Simulation summary

Crystal  Space group  Method  Long-wavelength limit of the optical refractive index n∞  High-frequency dielectric constant  Index of refraction at 589 nm  Optical anisotropy Δn in the long-wavelength limit  Birefringence Δn at 589 nm  Constringence
Be2Li2S3  C2/c  r²SCAN shifted to the HSE06 gap  2.14  4.58  2.20  0.016  0.018  29